Within PBEsol on r2SCAN+rVV10 geometries, a free-standing (001) slab of polar orthorhombic (Pca21) HfO2 with 6 cation layers (polar axis c, with 1 × (O replaced by NH) on each face per 26 Å² cell, faces named by its polarization as cut) (remark: not checked against measurements; the film left that phase as it relaxed, and what it became depends on the search; rough, as the bare film leaves this phase) is found to have an energy change from the bare film (per O replaced by NH, taking up NH3 and giving off H2O, negative if favorable) of 1.066 eV.
a free-standing (101) slab of polar orthorhombic (Pca21) Hf0.5Zr0.5O2 with 8 cation layers (polar axis c, Hf and Zr in alternate planes, with 5 H2O taken up on each face per 37 Å² cell) was studied in r2SCAN on r2SCAN+rVV10 geometries (remark: the same calculation in r2SCAN+rVV10 missed its lab check; includes the effect of the field from its faces' net charge), where its energy change from the bare film (per H2O taken up, negative if favorable) equals -1.192 eV.
Within PBEsol on r2SCAN+rVV10 geometries, a free-standing (001) slab of polar orthorhombic (Pca21) ZrO2 with 2 cation layers (polar axis c, with 2 H2O taken up on each face and 1 × (H⁺ taken off on the positive face and H⁺ added on the negative face) per 27 Å² cell) (remark: not checked against measurements; rough, as the bare film leaves this phase) is found to have an energy change from the bare film (per cell, taking up H2O, negative if favorable) of -5.120 eV.